DFT results

r²SCAN predicts that tetragonal Be₃Au₄ (P4/mmm) has a bulk modulus of 159 GPa.
GGA-PBEsol gives rhombohedral Y₄CON₂ (R3̄m) a bulk modulus of 150 GPa.
r²SCAN+U predicts that monoclinic TcMoLaBaO₆ (Pc) has a bulk modulus of 173 GPa.
r²SCAN+rVV10 predicts that cubic Mg₂Sc₂O (Fd3̄m) has a bulk modulus of 74 GPa.
r²SCAN gives CaPrMgFeO6 (P21) a bulk modulus of 157 GPa.
r²SCAN+U gives monoclinic Li₃CrP₂O₈ (C2/m) a bulk modulus of 106 GPa.
r²SCAN+rVV10 gives monoclinic BiSbTe₄ (Cm) a bulk modulus of 25 GPa.
r²SCAN gives cubic Cu₂CaKH₆ (Fm3̄m) a bulk modulus of 73 GPa.
r²SCAN+rVV10 gives trigonal Sn₃Ga₉Li₂NaP₁₂ (P3m1) a bulk modulus of 62 GPa.
r²SCAN+U predicts that orthorhombic Cu₄Sr₃O₈ (Ibam) has a bulk modulus of 96 GPa.
r²SCAN+rVV10 gives LiVS2 (P63/mmc) a bulk modulus of 67 GPa.
r²SCAN predicts that hexagonal CoFe₃Ta₂ (P6₃/mmc) has a bulk modulus of 192 GPa.
GGA-PBEsol predicts that tetragonal PtLi₃Ge₃ (P4̄m2) has a bulk modulus of 70 GPa.
r²SCAN gives cubic Rh₆La₄O₁₉ (I23) a bulk modulus of 129 GPa.
r²SCAN predicts that orthorhombic FeKS₂ (Pbca) has a bulk modulus of 28 GPa.
r²SCAN+U predicts that monoclinic Cu₃AgLi₂O₆ (C2/m) has a bulk modulus of 81 GPa.
r²SCAN+rVV10 gives cubic SnRhZrLi (F4̄3m) a bulk modulus of 138 GPa.
r²SCAN gives Ta2AsTe (P-6m2) a bulk modulus of 156 GPa.
r²SCAN predicts that Sr6Y2ZrN6 (P-31m) has a bulk modulus of 60 GPa.
r²SCAN predicts that Hf2CdN (P63/mmc) has a bulk modulus of 144 GPa.
r²SCAN gives rhombohedral AgLaO₂ (R3̄m) a bulk modulus of 99 GPa.
r²SCAN gives 24R-SiC a bulk modulus of 228 GPa. In the lab, SiC (β (3C), F-43m) shows a bulk modulus of 211 GPa (298 K, from elastic constants).
r²SCAN predicts that Mg4NiGe (Cmce) has a bulk modulus of 61 GPa.
r²SCAN predicts that cubic Mg₃TeO₆ (Ia3̄) has a bulk modulus of 144 GPa.